First-principles data

Within B3LYP-D4/C-PCM, the second transition state in the aqueous oxidation of the Si-Ge bond of SiH3-GeH3 (a cluster model of SiGe) by H2O2 (3 further explicit waters, etchant at 1 mol/L, multistep oxidation; at this point: Ge-O forms, Si-Ge breaks, O-O breaks and H transfer) is found to have a silicon–germanium separation along the bond to the leaving group of 2.505 Å and a magnitude of the imaginary vibrational frequency of 540 1/cm.
the third transition state in the aqueous cleavage of the Si-Ge bond of Si(OSiH3)3-GeH3 (a cluster model of SiGe under its native oxide) by HF2⁻ (3 further explicit waters, etchant at 1 mol/L, associative path; at this point: 2 H transfers) was studied in B3LYP-D4/C-PCM, where its silicon–germanium separation along the bond to the leaving group equals 4.305 Å and its magnitude of the imaginary vibrational frequency equals 944 1/cm.
the intermediate in the aqueous oxidation of the Si-Ge bond of SiH(GeH3)(SiH3)-GeH3 (a cluster model of SiGe) by H2O2 (3 further explicit waters, etchant at 1 mol/L, multistep oxidation; at this point: adduct) was studied in B3LYP-D4/C-PCM, where its silicon–germanium separation along the bond to the leaving group equals 2.407 Å, its Si–O distance to the incoming group equals 1.950 Å and its angle between the newly bound group and the leaving group at the reaction center equals 86 deg.
the second transition state in the aqueous cleavage of the Si-Ge bond of Si(OSiH3)(GeH3)2-GeH3 (a cluster model of SiGe under its native oxide) by water (3 further explicit waters, in pure water, direct path with no adduct; at this point: 2 H transfers) was studied in B3LYP-D4/C-PCM, where its silicon–germanium separation along the bond to the leaving group equals 4.095 Å and its magnitude of the imaginary vibrational frequency equals 1273 1/cm.
the first transition state in the aqueous oxidation of the Si-Ge bond of Si(GeH3)(OH)2-GeH3 (a cluster model of SiGe) by H2O2 with NH3 (3 further explicit waters, etchant at 1 mol/L, its parts already together, multistep oxidation; at this point: Si-O forms and H transfer) was studied in B3LYP-D4/C-PCM, where its silicon–germanium separation along the bond to the leaving group equals 2.394 Å, its magnitude of the imaginary vibrational frequency equals 782 1/cm, its Si-O distance (forming bond) equals 2.843 Å and its ∠(incoming group···central atom–leaving group) equals 77 deg.
Within B3LYP-D4/C-PCM, the second intermediate in the aqueous cleavage of the Si-Ge bond of Si(GeH3)(OH)2-GeH3 (a cluster model of SiGe) by HF with HCl (3 further explicit waters, etchant at 1 mol/L, its parts already together, associative path; at this point: with the bond broken and a new group on the center) is found to have a silicon–germanium separation along the bond to the leaving group of 4.208 Å, a Si–F distance to the incoming group of 1.622 Å and an angle between the newly bound group and the leaving group at the reaction center of 79 deg.
the first transition state in the aqueous cleavage of the Si-Ge bond of SiH(GeH3)(OH)-GeH3 (a cluster model of SiGe) by HF (3 further explicit waters, etchant at 1 mol/L, associative path; at this point: Si-F forms and 2 H transfers) was studied in B3LYP-D4/C-PCM, where its silicon–germanium separation along the bond to the leaving group equals 2.401 Å, its magnitude of the imaginary vibrational frequency equals 542 1/cm, its Si-F distance (forming bond) equals 1.992 Å and its ∠(incoming group···central atom–leaving group) equals 84 deg.
Within B3LYP-D4/C-PCM, the first intermediate in the aqueous cleavage of the Si-Ge bond of Si(GeH3)2(OH)-GeH3 (a cluster model of SiGe) by water (3 further explicit waters, in pure water, associative path; at this point: adduct) is found to have a silicon–germanium separation along the bond to the leaving group of 2.611 Å.